First-principles data

* In₂O₃ in the amorphous state, In atom (bonded to 6 O; 3.69 Å from the defect) at interstitial H (charge -1; as a hydroxyl; nearest metals In at 2.7 Å, In at 2.8 Å, In at 2.9 Å, In at 3.2 Å and In at 3.7 Å): LAK on r2SCAN geometries (remark: such values missed their lab check, which had only other elements; a learned potential made the glass; metals trap two of the electrons, and in HSE06 such forms are almost never as stable as charge +1) ¹¹⁵In nuclear quadrupole coupling constant (C_Q) -137 MHz